Computed values

formula; space group; case; theory; remark; result
surface reaction Ir(acac)(CO)₂* → Ir(acac)(CO)* + CO* at the Ir(100) surface; -; acac: acetylacetonate; harmonic transition-state theory on RPBE//rev-vdW-DF2; "the barrier may be too low, as DFT didn't follow the whole path; it probably has a faster way to split"; "log10 of the forward rate constant in s⁻¹ (200 °C) 13.0; log10 of the forward rate constant in s⁻¹ (300 °C) 13.1; log10 of the forward rate constant in s⁻¹ (400 °C) 13.1; log10 of the backward rate constant in s⁻¹ (300 °C, per site at unit coverages) 6.6; log10 of the reaction probability per collision from the gas (300 °C) 0.0"
Ho-doped polar orthorhombic Hf₀.₅Zr₀.₅O₂ (Pca2₁) with Ho on 6.25% of cation sites and charge-compensating vacancies on 1.56% of O sites; -; zero stress, single Hf₁₅Zr₁₅Ho₂O₆₃ SQS, homogeneous polarization switching via Pbcm, O ions crossing the cation planes; GGA-PBEsol; "the same calculation in r2SCAN+rVV10 missed its lab check; real films switch at far lower fields"; "intrinsic coercive field from the path's steepest slope (forward) 17.7 MV/cm; intrinsic coercive field from the path's steepest slope (backward) 16.4 MV/cm"
HCl* on Al-terminated D0₂₃ (tI16) ZrAl₃(110); -; -; r²SCAN+rVV10//rev-vdW-DF2; the same calculation in rev-vdW-DF2 missed its lab check on binding energies; "harmonic free energy of adsorption at 10 Pa (200 °C) 0.68 eV; harmonic free energy of adsorption at 10 Pa (300 °C) 0.86 eV; harmonic free energy of adsorption at 10 Pa (400 °C) 1.05 eV"
hydrogen-terminated silicon (100)-(2×1) with one hydrogen atom at each end of every dimer; -; band of the symmetric C-H stretch of CH3 bonded to O (2 modes per cell) at the reacting site after the step Si-H* + SiPh(OMe)3 → Si-SiPh(OMe)2* + MeOH, cell area 1.2 nm²; GGA-PBEsol; the product may have lower forms; harmonic wavenumber (intensity-weighted mean) 2886 cm-1
displacement of 2 H₂O from aqueous [Mn(C₃H₂O₄)(H₂O)₄] by C₃H₂O₄²⁻ to form [Mn(C₃H₂O₄)₂(H₂O)₂]²⁻; -; ligand, in any protonation state: malonate; ωB97M-V/SMD//B3LYP-D4 with no outer waters; "this method missed its lab check; the method's mean absolute error on like measurements is 9.3 log units"; "log10 of the binding constant at 25 °C 9.2; standard Gibbs energy of reaction at 25 °C -52.5 kJ/mol"
N₃Nb₄; No. 139; Hf_Nb defect, most favorable crystallographically distinct site, rich conditions limited only by the pure elements or spontaneous vacancies, no other intermetallics or compounds included; PBEsol on r²SCAN geometries; not checked against measurements; "solution energy (Nb-rich, Hf from bulk Hf) -1.04 eV; solution energy (N-rich, Hf from bulk Hf) -3.07 eV"
wurtzite BeO; -; Ga diffusing interstitially, path: the lowest for long-range travel within one plane, charge +1; GGA-PBEsol; not checked against measurements; migration barrier 1.34 eV
HBr attack on an Al(OH)₂(H₂O)-OAl(OH)₂(H₂O) cluster representing Al₂O₃ with Al–O bond rupture in aqueous medium; -; with 3 extra waters treated explicitly, 1 mol L⁻¹ preassembled etchant, direct pathway involving no adduct; LC-ωPBE-D3(BJ)/SMD//B3LYP-D4; "this method missed its lab check; includes the metal's uptake of water; the metal may hold too few waters; forms with a further bridge, which can be much lower, were left out"; "Gibbs energy of the reactant complex relative to the separated reactants (25 °C) -45.0 kJ/mol; Gibbs energy of the product complex relative to the separated reactants (25 °C) -16.0 kJ/mol"
gaseous FeF(CO)3; -; name: tricarbonylfluoroiron; binary-encounter-Bethe (BEB) theory on G0W0 levels//ωB97X-D3(BJ); "not checked against measurements; a ground state's spin is unsure"; "total electron-impact ionization cross section at 8 eV 0.0146 Å²; total electron-impact ionization cross section at 10 eV 0.207 Å²; total electron-impact ionization cross section at 12 eV 0.584 Å²; total electron-impact ionization cross section at 15 eV 1.36 Å²; total electron-impact ionization cross section at 20 eV 3.44 Å²; total electron-impact ionization cross section at 30 eV 7.63 Å²"
In-Ga-Zn oxide (amorphous, 3:1:1 metal atomic ratio); -; O atom (bonded to 3 In and 1 Zn at 1.89 to 2.25 Å), quenched, defect-free, sample ID 5; HSE06 on r²SCAN geometries; "such values missed their lab check; a learned potential made the glass"; quadrupole coupling C_Q of ¹⁷O 1.69 MHz
amorphous Ga-Zn oxide (Ga:Zn = 5:1); -; "O atom (bonded to 3 Ga; 3.41 Å from the defect) at an O vacancy (charge 0; the missing O was bonded to 2 Ga and 1 Zn; nearest metals Ga at 1.6 Å, Ga at 1.6 Å, Zn at 2.3 Å, Ga at 2.9 Å and Ga at 3.2 Å)"; LAK on r²SCAN geometries; "such values missed their lab check; a learned potential made the glass"; quadrupole coupling C_Q of ¹⁷O 4.17 MHz
Rh atom dissolved interstitially in amorphous Si₄O₅N₂; -; net charge -1, Fermi energy at midgap, cell average over ground-state sites; r²SCAN; "not checked against measurements; a learned potential made the glass"; "solution energy (against bulk Rh) 2.19 eV; solution energy (against a free Rh atom) -3.21 eV"
[GaBr₂(H₂O)₄]⁺ in aqueous solution; -; oct., spin mult. 1; ωB97M-V/SMD//B3LYP-D4 with no outer waters; -; "Wiberg bond order from Ga to Br 0.80; lowest Wiberg bond order from Ga to water 0.33; highest Wiberg bond order from Ga to water 0.35"
amorphous InGaZnO4 (cooled at 3 K/ps); -; metal atom (of those within 4 Å) whose 1s level changes most at an O vacancy (charge +2); HSE06 on r²SCAN geometries; "such values missed their lab check, which had only other elements; a learned potential made the glass; some sites include a lasting rearrangement of the glass"; "size of the quadrupole coupling C_Q of ¹¹⁵In (mean over 15 sites where that is In) 282 MHz; size of the quadrupole coupling C_Q of ¹¹⁵In (lowest of 15 sites where that is In) 101 MHz; size of the quadrupole coupling C_Q of ¹¹⁵In (highest of 15 sites where that is In) 502 MHz; scatter (1σ) of the size of the quadrupole coupling C_Q of ¹¹⁵In (over 15 sites where that is In) 120 MHz; size of the quadrupole coupling C_Q of ¹¹⁵In (mean over the 5 sites where it's bonded to 4 O) 299 MHz; size of the quadrupole coupling C_Q of ¹¹⁵In (mean over the 7 sites where it's bonded to 5 O) 288 MHz"
bulk ZnO (P63mc) in which germanium occupies 6.25% of the zinc positions (impurity density 2.6×10²¹ cm⁻³); -; periodic neutral doping, host r2SCAN lattice, single mirror plane at the site, without spin-orbit coupling; TASK on r²SCAN geometries; not checked against measurements; "calculated mean energy of the impurity band in the gap (above the valence band edge) 0.88 eV; calculated bottom of the impurity band in the gap (above the valence band edge) 0.47 eV; calculated top of the impurity band in the gap (above the valence band edge) 0.97 eV; filling of the impurity band in the gap 100 %; share on Ge of the impurity band in the gap 27 %; share on Ge's neighbors of the impurity band in the gap 51 %"
an extra Co atom in amorphous Al3O3N; -; charge -1, mean over cells' lowest sites; r²SCAN; "this method missed its lab check; a learned potential made the glass"; distance from Co to its nearest atom 2.12 Å
clean Al(111); -; "Ge atom (in GeH3; bonded to 3 H, and to Al of the surface) of the adsorbed product of the step GeH4 → GeH3* + H*, adsorbate coverage of 0.91 per nm²"; PBEsol ΔSCF on r²SCAN+rVV10 geometries; "its lab check passed, but had no case like this; a 3p hole stands in for the 3d one; the product may have lower forms"; core-level Ge 3d5/2 binding energy (from the Fermi level, calibrated to one measured line) 29.20 eV
amorphous Ga-Zn oxide (Ga:Zn = 2:1); -; Ga atom (bonded to 4 O at 1.81 to 1.92 Å), defect-free, quenched sample 7; HSE06 on r²SCAN geometries; "such values missed their lab check; a learned potential made the glass"; quadrupole coupling C_Q of ⁷¹Ga -24.3 MHz
(101)-oriented α-cristobalite SiO₂ with 4.9 single surface silanol groups per square nanometer; -; "etch step (*O)SiF3 + ClF3(g) → *OClF2 + SiF4(g) (ClF3 breaking the last Si-O back bond; once the site has reacted with 2 HF), 1.63 nm² surface cell"; r²SCAN+rVV10; "not checked against measurements; a better way to the gas may need less"; desorption energy of the gaseous product 0.32 eV
low-k organosilicate glass (SiCOH) with a 1:1 CH3:Si ratio (Si₂₂C₂₂O₃₃H₆₆ supercell); -; reaction Si-CH3 + CH3OH → Si-OCH3 + CH4 of one molecule with one Si-CH3 bond, min. found across such bonds; r²SCAN on r²SCAN+rVV10 geometries; "the same calculation in r2SCAN+rVV10 missed its lab check on reaction energies; the glass is a bond-switching model"; reaction energy (from the free gas and the empty glass, with the by-product removed to the gas, negative if favourable) -1.32 eV
amorphous ZrO₂ film on amorphous Al₂O₃; -; "O atom (bonded to 3 Zr at 2.02 to 2.21 Å; 2.3 Å from the defect's centre; 0.7 Å into the amorphous ZrO2 from the interface) at an O vacancy (charge 0; 1.8 Å into the amorphous ZrO2 from the interface) in a stack"; PBEsol ΔSCF on HSE06 geometries; "atoms' shifts narrowly missed their lab check; one small model of the interface"; "core-level O 1s binding-energy shift (relative to the mean line inside the amorphous ZrO2 without the defect) 0.08 eV; initial-state part of the O 1s shift (relative to the mean line inside the amorphous ZrO2 without the defect) 0.18 eV; final-state (screening) part of the O 1s shift (relative to the mean line inside the amorphous ZrO2 without the defect) -0.10 eV"
IrO₂; No. 136; vacancy-mediated migration of Pt, substituting for Ir, as a complex with a vacant Ir site; PBEsol on r²SCAN geometries; "not checked against measurements; a structure wasn't relaxed in its final electronic state; activation energies built on it missed their lab check"; "migration barrier (in all three dimensions) 4.67 eV; top of the highest hop in which the guest moves (above the lowest guest-vacancy pair) 3.76 eV"
gaseous InMe(OSiH3); -; name: methyl(siloxo)indium; binary-encounter-Bethe (BEB) theory on G0W0 levels//ωB97X-D3(BJ); not checked against measurements; "electron-impact ionization rate coefficient (Maxwellian electrons, kT = 2 eV) 4.9e-16 m³/s; electron-impact ionization rate coefficient (Maxwellian electrons, kT = 3 eV) 3.5e-15 m³/s; electron-impact ionization rate coefficient (Maxwellian electrons, kT = 5 eV) 2.1e-14 m³/s; electron-impact ionization rate coefficient (Maxwellian electrons, kT = 10 eV) 1e-13 m³/s"
zinc-blende GaAs; F-43m; Si on Ga's site next to interstitial H, in its lowest form at each charge; r²SCAN; the pair may not be bound; "transition level above valence band (+2/0) 0.03 eV; pressure coefficient of the transition level's height above the valence band (+2/0) -41 meV/GPa; pressure coefficient of the transition level's depth below the conduction band (+2/0) 152 meV/GPa"
Sb₂Te₃; -; Te PKA, tetradymite structure, PKA bonded to 6 Sb, 140-atom supercell at 0 K, r2SCAN+rVV10 lattice, recoil about 3° off a bond axis, pointing toward that neighbour, 3° from the nearest bond direction, 132° from the c axis, impact parameter 0.2 Å with the Sb atom 3.2 Å ahead; r²SCAN molecular dynamics; not checked against measurements; "energy stored in the relaxed damage (after a recoil of 9.09 eV) 1.10 eV; energy stored in the relaxed damage (after a recoil of 9.95 eV) 1.10 eV"
H at an O vacancy site in amorphous In Ti oxide with In and Ti in the atomic ratio 5:1; -; mean value over the sites; HSE06 (relaxed in HSE06) + transition-state theory with r²SCAN prefactors; "a learned potential made the glass; not checked against measurements; in r2SCAN it would probably ionise first at some sites"; "log10 of the lowest-barrier hop's rate per second (charge +1, H moves among the metals, at 100 °C) -5.4; log10 of the lowest-barrier hop's rate per second (charge +1, H moves among the metals, at 250 °C) -0.1; log10 of the lowest-barrier hop's rate per second (charge +1, H moves among the metals, at 400 °C) 2.9"
gaseous Zn(allyl)2⁻; -; doublet, anion of: bis(allyl)zinc; ωB97X-D3(BJ); -; "shortest Zn-C distance (center to ligand) 2.078 Å; longest Zn-C distance (center to ligand) 3.727 Å; allyl-Zn-allyl angle 101 degrees"
Cu(Me-amd) + NH₂ → Cu(CH₃NC(CH₃)NCH₂) + NH₃ in the gas phase; -; Me-amd: N,N'-dimethylacetamidinate; ωB97M-V//ωB97X-D3(BJ); "this method missed its lab check on activation energies; the saddle lies below the separated products"; activation enthalpy at 298 K (from separated reactants, doublet path) -115.8 kJ/mol
zinc-blende GaP; -; Si_Ga–Hᵢ center, charge +1, spin 1/2, about C3v symmetry, nucleus: P with 4 Ga at 2.34 to 2.36 Å, 3.56 Å from the atom with the most spin, mean of 3 alike; PBEsol on HSE06 geometries; "this charge is never the stable one; the isotropic part lacks core polarization; in a test radical the isotropic part was over 25% off the all-electron value"; "isotropic ³¹P hyperfine coupling a 29.0 MHz; axial ³¹P hyperfine coupling b (A∥ = a + 2b) 3.89 MHz"
Sb(N(CH₃)₂)3 + OH → Sb(CH₃NCH₂)(N(CH₃)₂)2 + H₂O in the gas phase; -; -; ωB97M-V//ωB97X-D3(BJ); -; "reaction enthalpy at 298 K -115.1 kJ/mol; Gibbs energy of reaction at 100 °C and 1 bar -122.6 kJ/mol; Gibbs energy of reaction at 200 °C and 1 bar -124.8 kJ/mol; Gibbs energy of reaction at 300 °C and 1 bar -127.1 kJ/mol; Gibbs energy of reaction at 400 °C and 1 bar -129.4 kJ/mol"
second transition state in the aqueous cleavage of the Si-H bond of Si(OSiH3)(SiH3)2-H (a cluster model of silicon's native oxide) by HF with H3O⁺; -; "3 further explicit waters, etchant at 1 mol/L, its parts already together, associative path; at this point: H transfer"; ωB97M-V/SMD//B3LYP-D4; -; "Si-H Wiberg bond order (bond to the leaving group) 0.90; intrinsic atomic orbital charge on the central Si 0.69 e; intrinsic atomic orbital charge on the leaving H -0.15 e"
wurtzite AlN; P63mc; Si on Al's site next to a vacancy of Al, net spin 2 μB at charge 0 and 1 μB at charge -1; r²SCAN; such barriers missed their lab check, and real ones can be far lower; Marcus capture barrier (hole capture at charge -1) 0.49 eV